Calculated properties

Crystal, Case, Functional, Remark, Result
dication [Ru(C6H5O)(H2O)5]²⁺ in water, "octahedral, doublet, ligand bound by 1 phenolic O; ligand, in any protonation state: phenolate", B3LYP-D4/C-PCM with no outer waters, -, O-H bond distance (most positive H) 0.974 Å; vibrational zero-point energy 584.7 kJ/mol; number of atoms directly bonded to the ruthenium atom 6
free-standing ML GaTe containing a same-plane V_TeV_Te divacancy, -, r²SCAN+rVV10, such values missed their lab check, transition level ε(0/1+) measured from the VBM 0.11 eV; transition level ε(0/1+) measured down from the CBM 1.73 eV; ε(+1/0) − E_vac -5.42 eV; transition level ε(1-/0) measured from the VBM 1.04 eV; transition level ε(1-/0) measured down from the CBM 0.81 eV; ε(0/-1) − E_vac -4.50 eV